First-principles data

## Si(100)-(2×1) with one OH and one H on each dimer, all OH on the same side of the dimer row, etch step (*Si)2(*SiH)Si(OH) + HCl(g) → (*Si)2SiCl(OH) + *SiH2 (HCl breaking the Si-Si dimer bond), A = 1.18 nm² per surface cell
RPBE//r2SCAN+rVV10 results
remark: not checked against measurements
adsorption energy before reaction (negative if bound): -0.15 eV
reaction energy (from the separated reactants to the product): -0.21 eV
reaction energy (from the separated reactants to the product, at the best site found): -0.28 eV

## α-cristobalite SiO2(101) with 4.9 single silanols per nm², reaction O-Hf(C5H5)(NMe2)2* + H → O-Hf(C5H5)(NMe2)* + HNMe2 (ligand's removal by a hydrogen atom; following O-H* + HfCp(NMe2)3 → O-Hf(C5H5)(NMe2)2* + HNMe2; the grafted Hf is bonded to one O of the surface), 1.63 nm² cell
ωB97M-V//r2SCAN+rVV10 results
remark: not checked against measurements; the surface has already gained unpaired spins
adsorption energy before reaction (negative if bound): -0.38 eV

## Si₀.₅Ge₀.₅(100)-2×1 capped with one F per dimer atom, etch step (*Ge)(*GeF)(*Si)SiF + HF(g) → (*Ge)(*Si)SiF2 + *GeHF (HF breaking the Si-Ge dimer bond), four-coordinate silicon site, initial bond distances 1.59 Å to fluorine, 2.36 Å to silicon, 2.39 and 2.47 Å to germanium, 1.22 nm² cell
HSE06-D3(BJ)//r2SCAN+rVV10 results
remark: not checked against measurements; one random arrangement of the alloy
adsorption energy before reaction (negative if bound): -0.37 eV
reaction energy (from the separated reactants to the product): -1.51 eV